Simulation summary

compound	system	method	remark	quadrupole coupling C_Q of ¹⁷O [MHz]	field-gradient asymmetry η
a-InGaZnO₄	O atom (bonded to 1 In, 1 Ga and 1 Zn; 3.60 Å from the defect) at an O vacancy holding one H (charge +1; as H on metal; the missing O was bonded to 1 In, 1 Ga and 1 Zn; nearest metals Zn at 1.9 Å, Ga at 2.0 Å, In at 2.2 Å, Ga at 2.6 Å and Ga at 2.9 Å)	r2SCAN meta-GGA	such values missed their lab check; a learned potential made the glass	3.98	0.64